First-principles data

crystal	space group	theory	remark	formation energy [eV/atom]
orthorhombic MoPt	#51	HSE	doubtful: it includes the strain energy of another functional's geometry	-0.37
orthorhombic ordered Ta₁.₅Nb₀.₅Ni	#42	PET-OMat-S (machine-learned potential)	-	-0.22
orthorhombic CaFeOS	#36	DFT-LDA	doubtful: it includes the strain energy of another functional's geometry	-1.78
HfTeH2	R3m	RPA@r2SCAN	-	-0.54
orthorhombic CrNi₅	#65	optB86b-vdW	doubtful: it includes the strain energy of another functional's geometry	0.00
tetragonal ZnYPd₂	#123	GGA-PBEsol	-	-0.68
BaAgAl	P4/nmm	PBEsol+D3(BJ)	doubtful: it includes the strain energy of another functional's geometry	-0.14
CaPtGe	P63/mmc	r²SCAN	-	-0.93
cubic Li₂BiIO₆	#225	MACE-MPA-0 (machine-learned potential)	-	-1.07
tetragonal CsLiCdSe₂	#119	r²SCAN	-	-1.25
hexagonal HfZr₂	#191	GGA-PBEsol	-	-0.04
rhombohedral Mg₃NbSbO₈	#160	DFT-LDA	doubtful: it includes the strain energy of another functional's geometry	-2.61
LiZn2AlSe4	I-4	HSE	doubtful: it includes the strain energy of another functional's geometry	-1.04
trigonal HfTi₂SSe₅	#156	GGA-PBEsol	doubtful: it includes the strain energy of another functional's geometry	-1.24
monoclinic Al₂Ge₂O₇	#12	GGA-PBEsol	-	-2.25
tetragonal BaPtSn₃	#107	optB86b-vdW	-	-0.73
cubic Zn₄PbGeO₈	#216	r²SCAN	-	-1.48
Sc2HfPt2	P-3m1	HSE	-	-1.12
cubic ScZr₃N	#221	DFT-LDA	-	-0.90
NaCuF2	P63/mmc	HSE	doubtful: it includes the strain energy of another functional's geometry	-1.91
tetragonal Y₂IrAuC	#123	r²SCAN	-	-0.84
tetragonal Zr₄C₃N	#123	vdW-DF-cx	doubtful: it includes the strain energy of another functional's geometry	-1.27
cubic MgTaRu₂	#225	r²SCAN	-	-0.39
hexagonal MoV₂B₆	#191	HSE	doubtful: it includes the strain energy of another functional's geometry	-0.63
monoclinic Ir₂RhTe₃S₆	#12	r²SCAN	-	-0.31
tetragonal Cs₂HgSe₂	#139	GGA-PBEsol	-	-0.86
tetragonal Rb₂SCl₄IBr	#107	DFT-LDA	doubtful: it includes the strain energy of another functional's geometry	-1.19
rhombohedral Na₃LuBr₆	#146	r2SCAN+SOC	-	-2.02
tetragonal YCu₅As	#123	GGA-PBEsol	-	0.11
orthorhombic ordered WSi₁.₇₅Ge₀.₂₅	#44	PET-OMAD-S (machine-learned potential)	-	-0.38
orthorhombic KCuS	#63	N12	doubtful: it includes the strain energy of another functional's geometry	-0.67
monoclinic PbCd₄TeSe₄	#8	WC	doubtful: it includes the strain energy of another functional's geometry	-0.45